First-principles data

AlN, In-on-Al substitution, neutral, 1e20 defects/cm³, averaged over directions by HSE06 (partly with r2SCAN force constants) + T-matrix and Boltzmann transport (remark: the same calculation in r2SCAN missed its lab check) => lattice contribution to thermal conductivity at 300 K including boundary scattering with Lb = 20 nm 29.9 W m-1 K-1, lattice contribution to thermal conductivity at 300 K including boundary scattering with Lb = 100 nm 62.0 W m-1 K-1, lattice contribution to thermal conductivity at 300 K including boundary scattering with Lb = 1000 nm 94.7 W m-1 K-1